Simulation summary

interstitial oxygen near the interface between amorphous HfO2 and the underlying amorphous In2O3, charge-dependent bonding (+2: 2 Hf + 1 O, -2: 3 Hf), 2.5 Å within a-HfO2 from interface 1 / r²SCAN (remark: one site in one model; a metastable level in HSE06; its depth differs with its charge; the same calculation in HSE06 missed its lab check) / trap energy E_T − E_V for the +2/+1 transition, with respect to the a-In2O3 valence band: 0.52 eV